First-principles data

Task: estimate the DFT-LDA result for KAlF4 in I-4m2.
Answer: calculated min. direct gap 6.325 eV

Task: estimate the MACE-MPA-0 (machine-learned potential) result for In2CS in P3m1 (-1% equibiaxial strain in (0001)).
Answer: volume 20.7 Å3/atom

Task: estimate the DFT-LDA result for TiHfSr2O6 in Amm2 (+1.5% equibiaxial strain in (001)).
Answer: effective mass of electrons 1.87 m0

Q: What does DFT (PBEsol) give for ordered Al0.25Ga0.75P in R3m?
A: The density ρ is 3.703 g/cm^3, the mean nearest-neighbour distance is 2.356 Å, the cell length a is 3.850 Å, the cell parameter along the c axis is 37.73 Å and the average Al-site bond length (4 nearest neighbors) is 2.361 Å.